Calculated properties

[DFT-HSE06] A-type La2O3, defect pair of N at the O position and Al at the La position (N_O–Al_La), charge 0, spin 1/2, on the O site with 6 La at a mean 2.73 Å, about Cs symmetry, nucleus: N with 5 La at 2.43 to 2.75 Å, part of the defect and with the most spin (remark: this charge is never the stable one): principal ¹⁴N hyperfine value (smallest in size) = -20.0 MHz, principal ¹⁴N hyperfine value (middle in size) = -20.3 MHz, principal ¹⁴N hyperfine value (largest in size) = 90.1 MHz, core-polarization part of the isotropic ¹⁴N hyperfine coupling = -38.5 MHz
[DFT-HSE06] beta-N4Si3 [P6_3/m], defect pair of P at the Si position and Mg at the Si position (P_Si–Mg_Si), charge 0, spin 1/2, about C1 symmetry, nucleus: N with 3 Si at 1.73 to 1.75 Å, 2.75 Å from the atom with the most spin: principal ¹⁴N hyperfine value (smallest in size) = 1.05 MHz, principal ¹⁴N hyperfine value (middle in size) = 1.08 MHz, principal ¹⁴N hyperfine value (largest in size) = 6.21 MHz, core-polarization part of the isotropic ¹⁴N hyperfine coupling = -1.50 MHz
[DFT-HSE06] AlN, defect pair of an Al vacancy defect and Zr at the Al position (Vac_Al–Zr_Al), charge -1, spin 1/2, about C1 symmetry, nucleus: N with 3 Al at 1.87 to 1.89 Å, with the most spin: principal ¹⁴N hyperfine value (smallest in size) = -8.73 MHz, principal ¹⁴N hyperfine value (middle in size) = -8.85 MHz, principal ¹⁴N hyperfine value (largest in size) = 105 MHz, core-polarization part of the isotropic ¹⁴N hyperfine coupling = -37.4 MHz
[DFT-HSE06] BN [F-43m], defect pair of C at the B position and C at the B position (C_B–C_B), charge -1, spin 1/2, about C1 symmetry, nucleus: N with 3 B at 1.47 to 1.49 Å, 1.95 Å from the atom with the most spin (remark: this charge is never the stable one): principal ¹⁴N hyperfine value (smallest in size) = 65.7 MHz, principal ¹⁴N hyperfine value (middle in size) = 65.9 MHz, principal ¹⁴N hyperfine value (largest in size) = 112 MHz, core-polarization part of the isotropic ¹⁴N hyperfine coupling = -14.5 MHz
[DFT-HSE06] cubic O3Y2, defect pair of N at the O position and Al at the Y position (N_O–Al_Y), charge +2, spin 1/2, on the Y site with 6 O at a mean 2.28 Å, about C1 symmetry, nucleus: N with 1 O at 1.39 Å, 1 Al at 1.92 Å and 1 Y at 2.39 Å, part of the defect and with the most spin: principal ¹⁴N hyperfine value (smallest in size) = -7.76 MHz, principal ¹⁴N hyperfine value (middle in size) = -9.94 MHz, principal ¹⁴N hyperfine value (largest in size) = 108 MHz, core-polarization part of the isotropic ¹⁴N hyperfine coupling = -39.0 MHz
[DFT-HSE06] sinoite (N2OSi2), defect pair of Al at the Si position and Al at the Si position (Al_Si–Al_Si), charge -1, spin 1/2, about C1 symmetry, nucleus: N with 1 Si at 1.73 Å and 2 Al at 1.87 to 1.88 Å, with the most spin: principal ¹⁴N hyperfine value (smallest in size) = -15.6 MHz, principal ¹⁴N hyperfine value (middle in size) = -15.7 MHz, principal ¹⁴N hyperfine value (largest in size) = 99.6 MHz, core-polarization part of the isotropic ¹⁴N hyperfine coupling = -37.7 MHz